With HSE, we obtain for BaB$_2$C$_2$ [I4/mcm] an electronic permittivity of 11.1, a refractive index of 3.32, a birefringence of 1.017, a reflectance below the gap of 0.289 and an electronic polarisability of 12.2 Å³ per formula unit.